With r2SCAN+rVV10, we obtain for individual Cs atom on a free-standing 1H-WS₂ membrane with a hole of one W atom and the six S atoms bonded to it (remark: not checked against measurements; the empty opening is metastable; leaving the opening costs more) a trans-sheet penetration energy barrier measured from the as-landed position of 1.87 eV.
Calculations on isolated In atom on free-standing monolayer 1H-MoS₂ stretched biaxially by 4%, with two closest-spaced S vacancies on opposite faces with rev-vdW-DF2 on r2SCAN+rVV10 geometries (remark: not checked against measurements; the saddle is unconfirmed; assumes that the spin changes freely) yield a trans-sheet penetration energy barrier measured from the as-landed position of 1.98 eV.
With r2SCAN+rVV10, we obtain for one B atom on suspended single-layer hexagonal BN containing a one-ring (six-atom) vacancy with 6 edge atoms each passivated by a single H (remark: r2SCAN+rVV10 missed the one such barrier measured; bonds of the sheet break open; a trap on the path costs more to leave; changing places with one of the sheet's atoms may be far easier) an energy barrier from its landing spot through the sheet to the opposite side of 1.05 eV.
With rev-vdW-DF2, we obtain for individual Hf atom on a free-standing 1H-TaS₂ monolayer in which O occupies one S site of the upper S plane (remark: not checked against measurements) a penetration barrier from above, relative to the landing site of 3.30 eV and an Eb(bottom→top) through the sheet, referenced to the landing site of 2.84 eV.
With rev-vdW-DF2 on r2SCAN+rVV10 geometries, we obtain for Re/1T-HfSe₂ monolayer with one upper-face Se monovacancy (one Re atom, no substrate) (remark: not checked against measurements) a penetration barrier from above, relative to the landing site of 0.98 eV and an Eb(bottom→top) through the sheet, referenced to the landing site of 1.23 eV.
With rev-vdW-DF2 on r2SCAN+rVV10 geometries, we obtain for one S atom on free-standing monolayer 1H-WSe₂ with two Se vacancies, one in each face and as close as they can be (remark: r2SCAN+rVV10 missed the one such barrier measured; bonds of the sheet break open; only between two bound sites, not for getting free; assumes that the spin changes freely; leaving the opening costs more; partly strain, at r2SCAN+rVV10's lattice constant) an energy barrier from its landing spot through the sheet to the opposite side of 2.30 eV.
With HSE06+rVV10 on r2SCAN+rVV10 geometries, we obtain for lone chromium atom on a free-standing one-layer 1H-MoSe₂ membrane with a small pore of two neighbouring missing Se columns (remark: not checked against measurements; assumes that the spin changes freely; leaving the opening costs more) a trans-sheet penetration energy barrier measured from the as-landed position of 0.36 eV and a ΔE‡ for passage through the sheet from the most stable site of 0.37 eV.
Calculations on a single Sr atom on free-standing graphene with a divacancy, 4 rim atoms replaced by N and O in turn with r2SCAN+rVV10 (remark: not checked against measurements; leaving the opening costs more) yield a trans-sheet penetration energy barrier measured from the as-landed position of 1.94 eV.
With r2SCAN+rVV10, we obtain for one Mn atom on free-standing pristine monolayer 1H-WSe2, at 4% biaxial tension (remark: not checked against measurements; a trap on the path costs more to leave; assumes that the spin changes freely) a trans-sheet penetration energy barrier measured from the as-landed position of 0.79 eV.